DFT results

At the DFT (PBE) level, HfZrSi2O8 (space group I-4m2) (+1.6% biaxial strain in the (001) plane, other dimensions held) shows a mean distance to the nearest neighbour of 1.739 Å, a shortest distance from Zr to its first shell of neighbours of 2.192 Å and a longest distance from Zr to its first shell of neighbours of 2.283 Å. According to r2SCAN meta-GGA, VCoSi (space group No. 216) (biaxially strained by +3% in the (001) plane, cell otherwise fixed) has a mean distance to the nearest neighbour of 2.377 Å, a shortest distance from Si to its first shell of neighbours of 2.377 Å and a longest distance from Si to its first shell of neighbours of 2.377 Å. According to r2SCAN meta-GGA, polar orthorhombic zirconium(IV) oxide (biaxially strained by +2% in the (001) plane, cell otherwise fixed) has a mean distance to the nearest neighbour of 2.082 Å, a shortest distance from O to its first shell of neighbours of 2.058 Å and a longest distance from O to its first shell of neighbours of 2.378 Å. According to PBE+D3(BJ), BiSb$_{3}$Se$_{6}$ (space group No. 160) (biaxially strained by -4.5% in the (0001) plane, cell otherwise fixed) has a mean distance to the nearest neighbour of 2.798 Å, a shortest distance from Sb to its first shell of neighbours of 2.754 Å and a longest distance from Sb to its first shell of neighbours of 2.919 Å.